{"compound": "WSSe", "space_group": "P-6m2, hexagonal", "system": "P-6m2-type order, 35% pairs of dissimilar atoms", "method": "MACE-MPA-0+D3(BJ) (machine-learned potential)", "energy per atom referenced to the P3m1 atomic arrangement [meV per atom]": 2.386}